Computed values

InSnSb in P3m1 | r²SCAN+rVV10 | formation energy: -0.02 eV/atom